DFT results

* O$_2$YZr (P4/mmm, #123): DFT-r2SCAN volumetric mass density 6.855 g cm⁻³, mean NN distance 2.340 Å, a-axis lattice constant 3.309 Å, lattice constant c 4.692 Å, O-site bond length averaged over the 6 nearest neighbours 2.342 Å
* Al$_2$GaInSb$_4$ (I$\bar{4}$, #82): DFT-r2SCAN volumetric mass density 4.917 g cm⁻³, mean NN distance 2.690 Å, a-axis lattice constant 6.257 Å, lattice constant c 12.52 Å, Sb-site bond length averaged over the 4 nearest neighbours 2.711 Å
* AgAl$_4$CaGe$_2$ (R$\bar{3}$m, #166): DFT-r2SCAN volumetric mass density 4.086 g cm⁻³, mean NN distance 2.634 Å, a-axis lattice constant 4.189 Å, lattice constant c 32.18 Å, Ag-site bond length averaged over the 8 nearest neighbours 2.597 Å
* BiCdGaSe$_2$Te$_2$ (C2, #5): DFT-PBEsol volumetric mass density 6.982 g cm⁻³, mean NN distance 2.651 Å, a-axis lattice constant 8.456 Å, lattice constant c 6.652 Å, lattice parameter β (conventional cell) 127.9 °, mean separation ⟨d⟩ between bismuth and its 2 closest neighbors 2.765 Å
* Hg$_7$Se$_6$Te (R3m, #160): DFT-r2SCAN volumetric mass density 7.830 g cm⁻³, mean NN distance 2.685 Å, a-axis lattice constant 4.412 Å, lattice constant c 75.67 Å, Hg-site bond length averaged over the 4 nearest neighbours 2.703 Å
* GaLuO$_3$ (R32, #155): DFT-r2SCAN volumetric mass density 8.376 g cm⁻³, mean NN distance 2.047 Å, a-axis lattice constant 5.323 Å, lattice constant c 14.19 Å, Lu-site bond length averaged over the 6 nearest neighbours 2.218 Å [lab value: GaLuO3 (phase not stated): density = 8.8 g/cm³]
* Ni$_3$Si$_2$Sr (P6/mmm, #191): DFT-r2SCAN volumetric mass density 6.013 g cm⁻³, mean NN distance 2.474 Å, a-axis lattice constant 5.389 Å, lattice constant c 3.512 Å, Ni-site bond length averaged over the 4 nearest neighbours 2.346 Å
* Pb$_4$Se$_5$TeZn$_2$ (P$\bar{3}$m1, #164): DFT-r2SCAN volumetric mass density 7.747 g cm⁻³, mean NN distance 2.948 Å, a-axis lattice constant 4.192 Å, lattice constant c 20.87 Å, Zn-site bond length averaged over the 6 nearest neighbours 2.844 Å